First-principles data

We ran PET-MAD-S 1.6 (machine-learned potential) on rhombohedral perovskite potassium niobium oxide (uniaxial strain ε = +1.5% along [112̄0]) and found that its ΔE vs. the undeformed cell is 0.554 meV per atom and its σ (uniaxial, tension positive) is 1.096 GPa.
We ran r²SCAN on Ag₂CdGeSe₄ (space group I4̄) (remark: without LO-TO splitting) and found that its ω_max(Γ) is 257 cm⁻¹.
When LaRu₂GeP (space group I4mm) (+1% (001) biaxial strain) is calculated with r²SCAN, the εzz (z normal to the (001) plane) is -1.050 %.
When GaSb (gallium(III) antimonide) (-1% (001) biaxial strain) is calculated with r²SCAN, the volume is 28.5 Å3/atom.